(0001)-oriented Sc4Co2Au surface (R-3m), film thickness 14.2 Å by DFT (PBEsol) => DOS within ~0.2 eV of EF 0.665 states/eV per atom
(11-20)-oriented MnFe2Ni surface (R-3m), film thickness 4.9 Å by DFT (r2SCAN) => DOS within ~0.2 eV of EF 0.835 states/eV per atom, electron spin polarization in an energy window around EF -51.09 %, maximum atom-resolved spin moment 4.129 μ_B
(10-10)-oriented Ti2TaZn6 surface (P6/mmm), film thickness 18.9 Å by HSEsol => DOS within ~0.2 eV of EF 0.527 states/eV per atom
(110)-oriented Zr3ZnO surface (Cmcm), film thickness 12.9 Å by hybrid DFT (HSE06) => DOS within ~0.2 eV of EF 0.552 states/eV per atom
LaIn3Bi2 (C2/c), (001) surface, 18.4 Å film by DFT (PBEsol) => DOS within ~0.2 eV of EF 0.480 states/eV per atom
(11-20)-oriented Hf2VCN2 surface (P3m1), film thickness 6.3 Å by hybrid DFT (HSE06) => DOS within ~0.2 eV of EF 0.309 states/eV per atom
Pt2B, (10-11) film, about 10 Å thick by DFT (r2SCAN) => DOS within ~0.2 eV of EF 0.324 states/eV per atom
(100)-oriented CaPtSiGe2 surface (I4mm), film thickness 8.7 Å by hybrid DFT (HSE06) (remark: doubtful) => DOS within ~0.2 eV of EF 0.288 states/eV per atom
NbCo2Al3 (P4/mmm), (110) surface, 8.0 Å film by DFT (r2SCAN) => DOS within ~0.2 eV of EF 0.791 states/eV per atom
(10-10)-oriented Sc3AgIn2 surface (P-3m1), film thickness 4.3 Å by DFT (LDA) => DOS within ~0.2 eV of EF 1.299 states/eV per atom
RuRh2Co (P4/mmm) by PBEsol+SOC => DOS within ~0.2 eV of EF 1.180 states/eV per atom, maximum atom-resolved spin moment 1.611 μ_B, largest orbital moment magnitude on any atom 0.088 μ_B
(010)-oriented Zr3Zn4In2 surface (C2/m), film thickness 8.8 Å by SG4 => DOS within ~0.2 eV of EF 0.797 states/eV per atom
(100)-oriented V5Al surface (Cmmm), film thickness 6.4 Å by DFT (LDA) => DOS within ~0.2 eV of EF 1.284 states/eV per atom
Bi2InSbTe6 (Imm2), (010) surface, 12.7 Å film by BEEF-vdW => DOS within ~0.2 eV of EF 0.513 states/eV per atom
(100)-oriented SrMgHfPt2 surface (I-4m2), film thickness 8.7 Å by hybrid DFT (HSE06) => DOS within ~0.2 eV of EF 0.594 states/eV per atom
(100)-oriented Y2ScGe2 surface (P4/mbm), film thickness 10.9 Å by r2SCAN+SOC => DOS within ~0.2 eV of EF 0.801 states/eV per atom